First-principles data

Crystal & Symmetry & System & Functional & Remark & Result & observed \\
\hline
W$_3$Mo$_5$N$_8$ (tungsten molybdenum nitride) & #164 & - & AM05 & - & density of states N(E) averaged over approximately E$_F$ ± 0.4 eV 0.390 states/eV per atom & - \\
6H-CdI$_2$ & #164 & - & DFT-r2SCAN & doubtful: it includes the strain energy of another functional's geometry & heat of formation -0.87 eV per atom & CdI2 (CdI2 type, P-3m1): formation enthalpy = -48 kcal/mol (298 K) \\
Sc$_2$InGaO$_6$ (scandium indium gallium oxide) & #146 & -3% [0001] uniaxial strain & DFT-PBE & doubtful & m$_h$* (harmonic average over directions) 1.348 mₑ & - \\
Al$_3$InAs$_4$ (aluminum indium arsenide) & #215 & - & GFN1-xTB (tight binding) & - & wavenumber of the lowest-lying optical phonon at the Brillouin zone centre (negative if imaginary) -28.89 1/cm & - \\
O6 Pb1 Sb1 Ta1 & #216 & - & SevenNet-0+D3(BJ) (machine-learned potential) & - & Hill shear modulus 60.50 GPa; VRH Young's modulus 163.8 GPa; single-crystal elastic constant C11 379.5 GPa; single-crystal elastic constant C12 90.15 GPa; single-crystal elastic constant C44 30.64 GPa; Poisson's ratio (Voigt–Reuss–Hill average) 0.354 & - \\
HfWO5 & Pm & - & DFT-PBEsol & - & volume per atom 13.6 Å3/atom & - \\
As1 Se3 Sn1 & - & freestanding sheet & HSE03 & doubtful: the k-points may have missed a band edge, or a crossing of bands & conduction band minimum below the vacuum level 4.41 eV & - \\
LiNiO$_2$ (lithium nickel oxide) & #12 & (100) in-plane biaxial strain of +4.5%, no out-of-plane cell relaxation & DFT-PBE & - & magnetic moment 0.25 Bohr magnetons per atom & - \\
hcp Re & #194 & under biaxial strain of +0.75% in the (0001) plane & DFT-PBEsol & doubtful & Fermi velocity averaged over the Fermi surface 4.894 10⁵ m/s & - \\
Ge2 Mg1 O6 Zn1 & #146 & at p = 6 GPa & HSE06@PBE & - & computed minimum direct band gap 5.356 eV & - \\
Janus SnSSe & - & - & DFT (LDA) & - & volume per atom 23.2 Å3/atom & - \\
MgCl2 & - & sheet & HSE06@PBE & - & computed minimum direct band gap 7.494 eV & - \\
Au8O3S & P-42m & +1.6% biaxial strain in the (001) plane, other dimensions held & DFT-PBEsol & - & average nearest-neighbor distance ⟨d$_{NN}$⟩ 2.079 Å; shortest bond length from S to its first coordination sphere 2.245 Å; maximum first-shell S–neighbour separation r$_{max}$ 2.245 Å & - \\
ScYN2 & P3m1 & - & GW (G0W0 from PBE) & - & computed band gap E$_g$ 2.15 eV & - \\
Hf2 O8 Si1 Zr1 & #25 & - & DFT-PBE & - & computed band gap E$_g$ 1.65 eV & - \\
CdHgTe$_2$ (cadmium mercury telluride) & #166 & - & PET-MAD-S 1.6 (machine-learned potential) & - & heat of formation -0.23 eV per atom & - \\